{"formula": "In2N4TiZn", "sg": "P-6m2, No. 187", "xc": "PET-OMat-S (machine-learned potential)", "bulk modulus [GPa]": 134}
{"formula": "In2AlPAs2", "sg": "P3m1", "xc": "PET-OMAD-S (machine-learned potential)", "bulk modulus [GPa]": 61}
{"formula": "As3In7P4", "sg": "Cm, No. 8", "xc": "GFN1-xTB (tight binding)", "bulk modulus [GPa]": 61}
{"formula": "AgCuCl2", "sg": "P3m1", "xc": "LDA", "bulk modulus [GPa]": 55}
{"formula": "rock-salt tin monotelluride", "xc": "optB88-vdW", "bulk modulus [GPa]": 39, "measured": "bulk modulus = 42 GPa (rock-salt)"}
{"formula": "face-centered cubic ruthenium metal", "xc": "CHGNet 0.3.0 (machine-learned potential)", "bulk modulus [GPa]": 284, "measured": "Ru (P63/mmc): bulk modulus = 320.8 GPa (300 K)"}
{"formula": "AlCHfNb", "sg": "P-6m2, No. 187", "case": "P-6m2 site ordering, fraction of unlike pairs = 33%", "xc": "MACE-MPA-0 (machine-learned potential)", "bulk modulus [GPa]": 150}
{"formula": "Ge2NiPt3Si2", "sg": "Pm, No. 6", "xc": "SevenNet-0 (machine-learned potential)", "bulk modulus [GPa]": 148}